Simulation summary

Q: What does HSE06 give for a Bi atom occupying a Sn lattice site in orthorhombic SnPd2 (substitution level 1/8)?
A: The density of states within about 0.4 eV of the Fermi energy is 0.292 states/eV per atom.

Q: What does vdW-DF3-opt1 give for Pt3Zr5 [P-4m2]?
A: The density of states within about 0.4 eV of the Fermi energy is 0.820 states/eV per atom.

Q: What does r²SCAN give for a neutral W vacancy in WTaSi [Pnma] (24-atom simulation cell)?
A: The density of states within about 0.4 eV of the Fermi energy is 0.458 states/eV per atom.

Q: What does HSE06+D3(BJ) give for a neutral Se vacancy (next to 2 Al and 1 Sb) in AlSbSe4 [C2/m] (36-atom simulation cell)?
A: The density of states within about 0.4 eV of the Fermi energy is 0.219 states/eV per atom.

Task: estimate the r²SCAN result for a Zr atom occupying a Ti lattice site in PdTiGe [P31m] (substitution level 1/9).
Answer: density of states within about 0.4 eV of the Fermi energy 0.564 states/eV per atom

Task: estimate the HSE03+SOC result for Ta3B4 [Immm].
Answer: density of states within about 0.4 eV of the Fermi energy 0.241 states/eV per atom

Q: What does optB88-vdW give for As substituting for S (site 6 of 8) in Hf2ZrTaS8 [Cm] (1 in 16)?
A: The density of states within about 0.4 eV of the Fermi energy is 0.230 states/eV per atom.

Q: What does r²SCAN give for a Ru atom occupying a Cu lattice site (next to 4 Al and 4 Cu) in beta1-AlCu3 (substitution level 1/24)?
A: The density of states within about 0.4 eV of the Fermi energy is 0.239 states/eV per atom.

Q: What does r2SCAN+rVV10 give for a Co atom occupying a Cu lattice site in L10 CuAu [P4/mmm] (substitution level 1/16)?
A: The density of states within about 0.4 eV of the Fermi energy is 0.302 states/eV per atom, the net spin magnetic moment per cell is 2.087 Bohr magnetons and the maximum local spin moment is 2.124 Bohr magnetons.

Q: What does SCAN+rVV10 give for Zn2Ni3Y [Cmmm]?
A: The density of states within about 0.4 eV of the Fermi energy is 0.587 states/eV per atom.

Task: estimate the r2SCAN+D3(BJ) result for VTiSi4 [C2/m].
Answer: density of states within about 0.4 eV of the Fermi energy 0.410 states/eV per atom

Task: estimate the r²SCAN result for a neutral Zr vacancy in Ru2ZrSc [Fm-3m] (32-atom simulation cell).
Answer: density of states within about 0.4 eV of the Fermi energy 0.640 states/eV per atom

Task: estimate the r²SCAN result for P substituting for Ge (site 2 of 5) in Ge7C [Pmm2] (14.3% P).
Answer: density of states within about 0.4 eV of the Fermi energy 0.191 states/eV per atom

Q: What does HSE06 give for a neutral Sn vacancy (13-fold site) in Sn5Ag [Fmmm] (24-atom simulation cell)?
A: The density of states within about 0.4 eV of the Fermi energy is 0.398 states/eV per atom.

Task: estimate the v2-sregTM result for a neutral O vacancy in iridium(VI) oxide (IrO3) [R-3c] (32-atom simulation cell).
Answer: density of states within about 0.4 eV of the Fermi energy 0.588 states/eV per atom

Task: estimate the LDA result for a neutral Bi vacancy in Bi3Se3O [P6_3/m] (28-atom simulation cell) (remark: doubtful).
Answer: density of states within about 0.4 eV of the Fermi energy 0.175 states/eV per atom

Task: estimate the HSE06 result for C substituting for N (site 1 of 4) in GaAl2N2P [P3m1] (6.25% C).
Answer: density of states within about 0.4 eV of the Fermi energy 0.046 states/eV per atom

Q: What does HSE06 give for La2Sb [P4/nmm]?
A: The density of states within about 0.4 eV of the Fermi energy is 0.820 states/eV per atom.

Task: estimate the PBEsol result for A15 Zr3Au [Pm-3n].
Answer: density of states within about 0.4 eV of the Fermi energy 1.034 states/eV per atom

Q: What does vdW-DF2 give for IrLaGe [P2_13]?
A: The density of states within about 0.4 eV of the Fermi energy is 0.414 states/eV per atom.

Q: What does HSE06 give for a neutral Pd vacancy (site 4 of 5) in MgPd14In [P4/mmm] (32-atom cell)?
A: The density of states within about 0.4 eV of the Fermi energy is 0.728 states/eV per atom.

Q: What does vdW-DF3-opt1 give for CuIrB [Fdd2]?
A: The density of states within about 0.4 eV of the Fermi energy is 0.231 states/eV per atom.

Task: estimate the PBEsol result for a neutral As antisite on the In site (site 2 of 3) in AlIn3N3As [P3m1] (32-atom simulation cell).
Answer: density of states within about 0.4 eV of the Fermi energy 0.089 states/eV per atom

Task: estimate the v2-sregTM result for a Ti atom occupying a Cr lattice site in Cr3Zr2Si [P6_3/mmc] (substitution level 1/18).
Answer: density of states within about 0.4 eV of the Fermi energy 0.988 states/eV per atom